vdW-DF-C09 predicts that rhombohedral ordered Sc0.5In0.5N [R3m, No. 160] (remark: doubtful: it includes the strain energy of another functional's geometry) has a formation energy of -1.11 eV per atom.
GGA-PBEsol predicts that tetragonal ordered AlP0.5As0.5 [P-4m2, No. 115] has a formation energy of -0.50 eV per atom.
AM05 predicts that hexagonal Zr2RuN [P63/mmc, No. 194] has a formation energy of -0.97 eV per atom.
PET-MAD-S 1.6 (machine-learned potential) gives AuAg2Sb [P-3m1] a formation energy of 0.16 eV per atom.
PET-OMat-S (machine-learned potential) gives orthorhombic AgTaW2 [Cmm2, No. 35] a formation energy of 0.22 eV per atom.
DFT-LDA predicts that cubic RuWMo2 [Fm-3m, No. 225] has a formation energy of 0.20 eV per atom.
GGA-PBE gives hexagonal HfP2 [P6/mmm, No. 191] a formation energy of -0.22 eV per atom.
PET-MAD-S 1.6 (machine-learned potential) gives trigonal AuPd2CuSn2 [P-3m1, No. 164] a formation energy of -0.21 eV per atom.
GGA-PBE gives cubic CdPb3F8 [Pm-3m, No. 221] a formation energy of -2.32 eV per atom.
GGA-PBE predicts that rocksalt CdS [Fm-3m, No. 225] has a formation energy of -0.52 eV per atom. In experiments on CdS (hexagonal, P63mc), the formation enthalpy is -161.9 kJ/mol.
GGA-PBEsol predicts that hexagonal NbWCo6 [P-6m2, No. 187] has a formation energy of -0.19 eV per atom.
r2SCAN meta-GGA gives defect chalcopyrite CdGa2S4 [I-4, No. 82] (remark: doubtful: it includes the strain energy of another functional's geometry) a formation energy of -0.86 eV per atom.
r2SCAN meta-GGA predicts that MgAl2O4 spinel [Fd-3m, No. 227] has a formation energy of -3.22 eV per atom. As measured, it has a formation enthalpy of -2299.9 kJ/mol (298 K).
GGA-PBEsol gives ZrSiC2 [P3m1] a formation energy of 0.00 eV per atom.
r2SCAN+rVV10 predicts that TiMo2 [I4/mmm] has a formation energy of -0.15 eV per atom.
GGA-PBEsol gives orthorhombic Li2SiO3 [Cmc21, No. 36] a formation energy of -2.62 eV per atom. As measured, it has a formation enthalpy of -1649.5 kJ/mol (orthorhombic, 298.15 K).
PET-OMat-S (machine-learned potential) gives hexagonal CaCu5 [P6/mmm, No. 191] a formation energy of -0.13 eV per atom.
GGA-PBEsol predicts that K4Li4TeS3 [I4mm] has a formation energy of -1.18 eV per atom.
GGA-PBEsol gives tetragonal IrRhAl2 [P4/mmm, No. 123] (1/1 SL) a formation energy of -1.01 eV per atom.
GGA-PBEsol gives trigonal BeZnS2 [P3m1, No. 156] a formation energy of -0.90 eV per atom.
GGA-PBEsol predicts that tetragonal TaSiC2 [P-4m2, No. 115] has a formation energy of 0.21 eV per atom.
WC predicts that orthorhombic Si2As2O [Cmc21, No. 36] (remark: doubtful: it includes the strain energy of another functional's geometry) has a formation energy of -0.66 eV per atom.
GGA-PBEsol gives Ga3PN2 [I-4m2] a formation energy of -0.35 eV per atom.
DFT-LDA predicts that CdZn3S4 [Cm] has a formation energy of -0.83 eV per atom.